First-principles data

Q: What does r2SCAN+rVV10 give for a gain peak (mostly the antisymmetric C-H stretch of CH3 bonded to N; the lower in wavenumber of 2 such) in the infrared difference spectrum (after less before, reacting groups only, field normal to the surface, 20 cm-1 line width) of the step Hf-O-H* + Hf(NMe2)4 → Hf-O-Hf(NMe2)3* + HNMe2 (earlier: HfCl4 binds at O-H and loses Cl as HCl, then H2O replaces the grafted group's Cl with OH, releasing HCl (three times)) on hydroxylated α-cristobalite SiO2(101) (single silanols, 4.9 OH/nm²) (1.6 nm² surface cell) (remark: such values missed their lab check in r2SCAN+rVV10; the product may have lower forms)?
A: The harmonic vibrational frequency is 2976 cm-1.